intergranular diffusion of Ag along the Σ5 (210)[001] symmetrical tilt boundary in fcc Rh
functional: GGA-PBEsol
remark: the same calculation in r2SCAN missed its lab check
energy of the segregated solute minus that at its most stable site in bulk Rh: -0.79 eV